First-principles data

[DFT (r2SCAN)] rhombohedral Ca2Ni7 (R-3m, #166) (remark: the magnetic order is undecided): maximum atomic magnetic moment μ_max = 0.61 μ_B, saturation magnetic polarisation Js = 0.28 T, absolute spin polarisation at the Fermi level = 56 %, lowest energy among non-FM spin configurations, referenced to FM = 4 meV per magnetic atom